Computed values

At the r²SCAN level, an O atom (bonded to 2 In and 1 Zn; 3.76 Å from the defect) at an O vacancy (charge +2; the missing O was bonded to 1 In, 1 Ga and 1 Zn; nearest metals Zn at 2.3 Å, In at 2.6 Å, Ga at 2.7 Å, Zn at 3.2 Å and In at 3.4 Å) in non-crystalline InGaZnO4 (remark: not checked against measurements; a learned potential made the glass; without the cell's charged background, about 0.2 eV higher per unit of positive charge; with the core hole its sign may differ) shows an initial-state O 1s core-level binding energy shift relative to the O average in the defect-free film of -0.34 eV and an initial-state O 1s core-level shift (CLS) from the same atom's binding energy in the pristine structure of 0.18 eV.